DFT results

Task: estimate the mBEEF result for CsSbCl6 in R-3.
Answer: mean electron mass 1.28 electron masses

Task: estimate the mTASK result for In2S2Se in Immm.
Answer: mean electron mass 0.92 electron masses

Task: estimate the DFT-r2SCAN result for ordered K2S0.5Se0.5 in R-3m.
Answer: mean electron mass 0.36 electron masses

Q: What does LAK give for Ca2HgP2 in I4/mmm?
A: The mean electron mass is 0.67 electron masses.

Task: estimate the optB86b-vdW result for LuNbO4 (lutetium niobate) in Cmcm.
Answer: mean electron mass 0.92 electron masses

Q: What does DFT-PBEsol give for ordered YOCl0.5I0.5 in P4mm (remark: doubtful)?
A: The mean electron mass is 0.55 electron masses.

Q: What does DFT-r2SCAN give for Rb3AsSe4 in I-43m?
A: The mean electron mass is 0.76 electron masses.

Q: What does DFT-r2SCAN give for SrCa5S2Se4 in C2/m (remark: doubtful)?
A: The mean electron mass is 0.41 electron masses.

Q: What does DFT (LDA) give for SrCaAuSb in F-43m?
A: The mean electron mass is 0.12 electron masses.

Task: estimate the DFT-r2SCAN result for ZnIn2SnP4 in I-42m.
Answer: mean electron mass 0.09 electron masses

Task: estimate the rMS-RPBEl result for In2Al2SSe3 in Cm (remark: doubtful).
Answer: mean electron mass 0.51 electron masses

Task: estimate the mBJ result for LiCdPTe4 in I-4.
Answer: mean electron mass 0.94 electron masses